Task: estimate the SG4 result for TaNbWMo3 (Pm, No. 6).
Answer: enthalpy of formation -0.13 eV/atom